Computed values

compound & system & theory & remark & Ru 3d5/2 core-level binding energy relative to E$_{F}$ (calibrated against one experimental peak) [eV] & ΔBE(Ru 3d5/2) vs. the substrate peak [eV] & initial-state contribution to the Ru 3d5/2 core-level shift relative to the substrate peak [eV] & ΔBE_final(Ru 3d5/2) vs. substrate peak [eV] \\
\hline
bare Ru(0001) & surface Ru atom (bonded to H and 9 Ru; level with the adsorbate-free surface's top heavy atom; one of 4 alike) beside reacted H2Se (split into Se (on Ru) and 2 × H (on Ru)), coverage 0.99 per nm² & r2SCAN ΔSCF on r2SCAN+rVV10 geometries & its lab check passed, but had no case like this; other products may be lower & 279.69 & -0.30 & -0.23 & -0.07 \\